4H-SiC, boron interstitial, 4H polytype, charge +2, spin 1/2, about C3v symmetry, nucleus: C with 4 Si at 1.88 to 1.90 Å, 4.22 Å from the atom with the most spin, mean of 3 alike; PBEsol on HSE06 geometries; isotropic ¹³C hyperfine coupling constant 26.1 MHz; b(¹³C) (where A∥ = a + 2b) 2.48 MHz; site spin magnetisation (Voronoi-cell integration) 0.026 electrons